Computed values

| formula | symmetry | theory | result |
|---|---|---|---|
| monoclinic BiNbO5 | P2_1/c, monoclinic | DFT-r2SCAN | total magnetic moment per atom 0.00 μB per atom |
| hexagonal Cr3N4 | P-6m2, hexagonal | DFT-r2SCAN | density 6.16 g/cc; energy relative to the most stable decomposition products 313 meV atom⁻¹; E_coh 4.66 eV atom⁻¹; N(EF) 0.11 per eV per atom |